Calculated properties

Within r2SCAN molecular dynamics, the recoil ejection of Br from the surface of initially bare Si(100), with buckled dimers (p(2×2)), then modified (added Br: 10.2 per nm²) (kick along the outward normal to the Br atom, which has 1 Br-Si bond to the surface and is outermost, 1.18 nm² cell at 0 K) (remark: not checked against measurements) is found to have an estimated asymptotic outward kinetic energy of Br3Si for an initial recoil energy of 3.014 eV of 0.06 eV, an estimated asymptotic outward kinetic energy of Br3Si for an initial recoil energy of 3.425 eV of 0.53 eV, an estimated asymptotic outward kinetic energy of Br3Si for an initial recoil energy of 4.422 eV of 0.96 eV and an estimated asymptotic outward kinetic energy of Br3Si for an initial recoil energy of 5.269 eV of 1.20 eV.